Computed values

TASK predicts that a Si dangling bond (backed by three C) with N in place of the Si near the interface of SiO2 on the polar faces of 4H-SiC (model 3) (interface 1 (SiO2 on the silicon face, (0001), of 4H-SiC), 0.7 Å into the 4H-SiC) (remark: one site in one model; one charge is only metastable; the same calculation in HSE06 missed its lab check) has a trap energy ET − EV for the -1/-2 transition, with EV of 4H-SiC of 3.11 eV. HISS predicts that a C dangling bond (backed by three Si) with B in place of the C near the interface of Al2O3 on 4H-SiC(0001) (1.1 Å into the 4H-SiC from interface 2, the C face, (000-1), of 4H-SiC against Al2O3) (remark: one site in one model; the same calculation in HSE06 missed its lab check) has a trap energy ET − EV for the +1/0 transition, with EV of 4H-SiC of 0.25 eV, a trap energy ET − EV for the 0/-1 transition, with EV of 4H-SiC of 2.26 eV and a trap energy ET − EV for the -1/-2 transition, with EV of 4H-SiC of 3.10 eV.